HSE06 run on monoclinic ZrO2 (P21/c), Ge on Zr's site next to Ti on Zr's site, in its lowest form at each charge (remark: the pair may not be bound; its two charges lie on unlike sites or axes; not checked against measurements) finished: transition level above valence band (-2/-3) = 4.12 eV, pressure coefficient of the transition level's height above the valence band (-2/-3) = 26 meV/GPa, pressure coefficient of the transition level's depth below the conduction band (-2/-3) = -29 meV/GPa
DD-r²SCAN run on cassiterite (SnO2), substitutional zinc on the tin site adjacent to an oxygen vacancy, most stable geometry for each charge state (remark: not checked against measurements) finished: transition level above valence band (+2/+1) = 0.73 eV, pressure coefficient of the transition level's height above the valence band (+2/+1) = -1 meV/GPa, pressure coefficient of the transition level's depth below the conduction band (+2/+1) = 54 meV/GPa
r²SCAN with HSE06 band edges run on α-Al2O3 (R-3c), C on O's site (remark: a charge may not be stable; an unsure finite-size correction; the carriers may be the host's own; the host's gap may be too narrow) finished: transition level above valence band (+6/+5) = 0.07 eV, transition level below conduction band (+6/+5) = 8.04 eV
HSE06 run on Pd adsorbed on free-standing monolayer 1T-PtS2 (remark: a charge is only barely stable; such values missed their lab check) finished: transition level above valence band (0/-1) = 2.64 eV, transition level below conduction band (0/-1) = 0.05 eV, transition level relative to the vacuum level (0/-1) = -4.37 eV
DD-RSH-CAM run on MgZn3Se4 (P-43m), Sb on Se's site, an ordered alloy (remark: this method missed its lab check) finished: transition level above valence band (+4/+3) = 0.47 eV, transition level below conduction band (+4/+3) = 2.90 eV, transition level above valence band (+3/+1) = 0.72 eV, transition level below conduction band (+3/+1) = 2.66 eV, transition level above valence band (+1/0) = 0.96 eV, transition level below conduction band (+1/0) = 2.41 eV
HSE06 run on MgO (#225), substitutional boron on the magnesium site adjacent to substitutional lithium on the magnesium site, most stable geometry for each charge state (remark: not checked against measurements) finished: transition level above valence band (+1/0) = 0.26 eV, pressure coefficient of the transition level's height above the valence band (+1/0) = -7 meV/GPa, pressure coefficient of the transition level's depth below the conduction band (+1/0) = 72 meV/GPa
HSE06 run on zinc-blende ZnSe (F-43m), Se on Zn's site, net spin 0 μB at charge +2 and 1 μB at charge +1 finished: transition level above valence band (+2/+1) = 0.22 eV, transition level below conduction band (+2/+1) = 2.21 eV
rev-vdW-DF2 run on In on S's site in free-standing monolayer 1T-SnS2 (remark: the same atoms are lower as another defect; such values missed their lab check) finished: transition level above valence band (+1/0) = 1.07 eV, transition level below conduction band (+1/0) = 0.42 eV, transition level relative to the vacuum level (+1/0) = -5.88 eV, transition level above valence band (0/-1) = 1.48 eV, transition level below conduction band (0/-1) = 0.00 eV, transition level relative to the vacuum level (0/-1) = -5.47 eV
DD-RSH-CAM run on GaAl7N8 (#8), interstitial palladium, atomically ordered alloy (remark: a lower state may be missing; less sure for a partly filled d or f shell; a charge may not be stable; this method missed its lab check) finished: transition level above valence band (+4/+3) = 0.17 eV, transition level below conduction band (+4/+3) = 5.82 eV
rev-vdW-DF2 run on an adatom of B on free-standing monolayer 2H-MoSe2 (remark: the same atoms are lower as another defect; such values missed their lab check) finished: transition level above valence band (+2/+1) = -0.72 eV, transition level below conduction band (+2/+1) = 2.21 eV, transition level relative to the vacuum level (+2/+1) = -6.25 eV, transition level above valence band (+1/0) = 0.75 eV, transition level below conduction band (+1/0) = 0.74 eV, transition level relative to the vacuum level (+1/0) = -4.78 eV
HSE06 run on zircon-type ZrSiO4, substitutional magnesium on the silicon site (remark: the host's gap may be too narrow) finished: transition level above valence band (+2/+1) = 1.08 eV, transition level below conduction band (+2/+1) = 5.38 eV
G₀W₀@r²SCAN + r²SCAN+rVV10 relaxation energies run on α-Bi2Se3, substitutional carbon on the selenium site, Wyckoff 6c, CN = 3 (Bi), d_avg = 2.85 Å (remark: spin-orbit coupling matters here, and is left out; a charge may not be stable; not converged with the cell's size; not checked against measurements) finished: transition level above valence band (-1/-2) = 0.58 eV
HISS run on wurtzite AlN (P63mc), interstitial Al, net spin 0 μB at charge +1 and 1 μB at charge 0 (remark: this method missed its lab check) finished: transition level above valence band (+1/0) = 5.65 eV, transition level below conduction band (+1/0) = 0.97 eV
DD-r²SCAN run on hexagonal GaN, substitutional cadmium on the gallium site adjacent to substitutional zinc on the gallium site, most stable geometry for each charge state (remark: not checked against measurements) finished: transition level above valence band (0/-1) = 0.65 eV, pressure coefficient of the transition level's height above the valence band (0/-1) = 1 meV/GPa, pressure coefficient of the transition level's depth below the conduction band (0/-1) = 37 meV/GPa
G₀W₀@r²SCAN + r²SCAN relaxation energies run on cubic Dy2O3, substitutional boron on the oxygen site (remark: an unsure finite-size correction; a charge may not be stable; the host's gap may be too narrow; not converged with the cell's size; not checked against measurements; 4f levels left out) finished: transition level above valence band (+4/+3) = 2.69 eV
HISS run on β-Ga2O3 (#12), substitutional lithium on the gallium site adjacent to interstitial hydrogen, 4-coordinate Ga site, mean Ga–O bond length 1.84 Å, spin-only moments 2 μB (charge +1) and 1 μB (charge 0) (remark: this method missed its lab check) finished: transition level above valence band (+1/0) = 1.64 eV, transition level below conduction band (+1/0) = 3.75 eV